{"compound": "La2PoTe", "space_group": "#123", "method": "LDA", "remark": "doubtful: it includes the strain energy of another functional's geometry", "E_mix (ref. LaPo and LaTe, both Fm-3m) [meV atom⁻¹]": 7.931}
{"compound": "K2CdSbH", "space_group": "#11", "system": "(010) surface, thickness t = 7.2 Å", "method": "PBEsol", "surface energy σ [J m-2]": 0.35}
{"compound": "Sr4SiGe3", "space_group": "Pmm2", "system": "Ga substituting for Ge (site 1 of 3), 1 in 12", "method": "rev-vdW-DF2", "electronic density of states near the Fermi level (within about 0.4 eV) [states/eV per atom]": 0.395}
{"compound": "silicon monoarsenide (SiAs)", "system": "neutral silicon vacancy (site 3 of 3) in a sheet, supercell of 36 atoms", "method": "HSE06", "E_vac − E_CBM [eV]": 4.59}
{"compound": "RbMnP", "space_group": "#129", "system": "(100) surface, thickness t = 13.4 Å", "method": "PBEsol", "electronic density of states near the Fermi level (within about 0.2 eV) [states/eV per atom]": 0.687, "DOS spin polarization near EF [%]": -24.87, "highest spin moment of any atom [μ_B]": 2.532}
{"compound": "NbPt6Sn", "space_group": "#123", "system": "neutral interstitial hydrogen, supercell of 32 atoms", "method": "PBEsol", "electronic density of states near the Fermi level (within about 0.4 eV) [states/eV per atom]": 0.604}
{"compound": "Pt4PdS8", "space_group": "#166", "system": "neutral platinum vacancy (site 2 of 2), supercell of 26 atoms", "method": "PBEsol", "electronic density of states near the Fermi level (within about 0.4 eV) [states/eV per atom]": 0.233}
{"compound": "TaGe", "space_group": "#198", "system": "(001) surface, thickness t = 10.2 Å", "method": "PBEsol", "electronic density of states near the Fermi level (within about 0.2 eV) [states/eV per atom]": 0.425}
{"compound": "ordered Hf0.5Zr0.5Zn2", "space_group": "#71", "system": "(100) surface, thickness t = 4.3 Å", "method": "LDA", "electronic density of states near the Fermi level (within about 0.2 eV) [states/eV per atom]": 1.214}
{"compound": "TiRe2S3Se3", "space_group": "Cm", "method": "r2SCAN+D3(BJ)", "remark": "doubtful: the gap is so narrow that the bands may be inverted", "direction-averaged hole mass mh (harmonic mean) [m_0]": 1.565}
{"compound": "Li2NiO2", "space_group": "P-3m1", "system": "(0001) surface, 9.9 Å film", "method": "PBEsol", "VBM depth below vacuum [eV]": 2.35}
{"compound": "ZrNb2N", "space_group": "#129", "system": "(100) surface, thickness t = 8.2 Å", "method": "r2SCAN", "average nearest-neighbor distance [Å]": 2.287, "film thickness (nucleus to nucleus) [Å]": 6.691, "separation of the closest pair of atoms [Å]": 1.967}
{"compound": "plattnerite (lead(IV) oxide)", "system": "(100) surface, thickness t = 12.5 Å", "method": "HSE06", "VBM depth below vacuum [eV]": 8.49}
{"compound": "Ti9FeAu17", "space_group": "#107", "method": "r2SCAN", "electronic density of states near the Fermi level (within about 0.4 eV) [states/eV per atom]": 0.513}
{"compound": "PbSiGe2", "space_group": "#38", "method": "PBEsol", "computed VBM–CBM gap [eV]": 0.00}
{"compound": "YNb2Ru3", "space_group": "P4/mmm", "system": "(110) surface, 4.4 Å film", "method": "r2SCAN+SOC", "remark": "doubtful: it includes the strain energy of another functional's geometry", "surface energy σ [J m-2]": 1.86}
{"compound": "ordered Zr0.5Ti0.5NbN2", "space_group": "#156", "system": "neutral nitrogen vacancy (next to 3 Nb and 3 Zr), supercell of 32 atoms", "method": "PBEsol", "electronic density of states near the Fermi level (within about 0.4 eV) [states/eV per atom]": 0.367}
{"compound": "Y2FeCo3", "space_group": "#194", "method": "PBEsol", "unit-cell parameter a [Å]": 5.092, "unit-cell parameter c [Å]": 7.946, "calculated density [g/cm^3]": 7.639, "average nearest-neighbor distance [Å]": 2.607, "separation of the closest pair of atoms [Å]": 2.468}
{"compound": "Ti4Mn2FePd", "space_group": "#119", "method": "SevenNet-0 (machine-learned potential)", "formation enthalpy [eV atom⁻¹]": -0.46}
{"compound": "Ru3Ni", "space_group": "#187", "system": "gold-on-nickel substitution, substituted fraction x = 1/9", "method": "optB86b-vdW", "remark": "doubtful: it includes the strain energy of another functional's geometry", "energy of substitution [eV]": 0.49}
{"compound": "Hf2ZrNi2Si3", "space_group": "#12", "method": "WC", "remark": "doubtful: it includes the strain energy of another functional's geometry", "formation enthalpy [eV atom⁻¹]": -0.95}
{"compound": "Ca2Ti2SO5", "space_group": "#42", "method": "r2SCAN+D3(BJ)", "remark": "doubtful: it includes the strain energy of another functional's geometry", "E_mix (ref. CaTiO3 and CaTiS3, both I4/mcm) [meV atom⁻¹]": 23.08}
{"compound": "ScPd7P2", "space_group": "I4/mmm", "system": "neutral P-on-Pd antisite (11-fold site), 30-atom cell", "method": "N12", "electronic density of states near the Fermi level (within about 0.4 eV) [states/eV per atom]": 0.436}
{"compound": "Ba3MoO6", "space_group": "#12", "system": "(010) surface, thickness t = 12.1 Å", "method": "HISS", "remark": "doubtful: it includes the strain energy of another functional's geometry", "surface energy σ [J m-2]": 0.59}
{"compound": "PdCu4", "space_group": "#12", "method": "r2SCAN", "electronic density of states near the Fermi level (within about 0.2 eV) [states/eV per atom]": 0.303}
{"compound": "dimagnesium silicate (Mg2SiO4)", "space_group": "#70", "system": "(001) surface, thickness t = 13.5 Å", "method": "HISS", "remark": "doubtful: it includes the strain energy of another functional's geometry", "surface energy σ [J m-2]": 1.25}
{"compound": "arsenic(III) selenide (As2Se3)", "space_group": "#164", "system": "ultrathin sheet, N = 2 layers", "method": "r2SCAN+D3(BJ)", "VBM depth below vacuum [eV]": 5.36}
{"compound": "In4Al3P3As4", "space_group": "#1", "system": "neutral antisite arsenic on the indium sublattice (site 2 of 4), supercell of 42 atoms", "method": "HSE06", "computed largest energy gap near the Fermi level [eV]": 0.939, "computed energy gap between occupied and unoccupied states [eV]": 0.939}
{"compound": "Zn7SSe6", "space_group": "Imm2", "system": "neutral Zn vacancy (site 2 of 4), 28-atom cell, from the pure elements", "method": "r2SCAN+D4", "formation energy [eV]": 3.87}
{"compound": "ordered Mg1.5Zn0.5GeO4", "space_group": "#166", "method": "PBEsol", "K0 [GPa]": 176}
{"compound": "TaPd2Cu", "space_group": "#139", "method": "PBEsol", "lowest zone-center optical phonon frequency (negative if imaginary) [cm⁻¹]": 142.6}
{"compound": "Ti5Te4", "space_group": "I4/m", "system": "neutral Te vacancy, 27-atom cell, Ti-rich", "method": "revTPSS", "remark": "doubtful: it includes the strain energy of another functional's geometry", "formation energy [eV]": 2.47}